Calculations on FeVO4·H2O (P-1) with DFT-PBE yield a net magnetic moment of 0.00 μB per atom.
With DFT-PBE, we obtain for Li4Sr3Sb4 (#71) a net magnetic moment of 0.00 μB per atom.
With DFT-r2SCAN, we obtain for MgRh6Si4 (P-6m2) a net magnetic moment of 0.00 μB per atom.
With r2SCAN+D4, we obtain for (PCl3)(POBr3) (#2) a net magnetic moment of 0.00 μB per atom.